According to RPBE//r2SCAN+rVV10, the reaction Hf* + 4 F* + 2 Al(CH3)3(g) → Hf vacancy + HfF2(CH3)2(g) + 2 AlF(CH3)2(g) at a top Hf atom (originally bonded to 6 F) on HfF₄ in the amorphous phase (periodic surface cell, 1.39 nm² in area) (remark: r2SCAN+rVV10 missed its lab check on which materials etch; one site of one small amorphous model) has a ΔE_rxn per atom removed (overall reaction) of 1.14 eV. According to HSE06-D3(BJ)//r2SCAN+rVV10, the reaction Al* + 3 F* + 2 SiCl4(g) → AlFCl2(g) + 2 SiFCl3(g) at the added Al atom (originally bonded to 5 F) on α-AlF3(01-12) with one added AlF3 unit (1.92 nm² cell) (remark: r2SCAN+rVV10 missed its lab check on which materials etch) has a ΔE_rxn per atom removed (overall reaction) of 2.63 eV.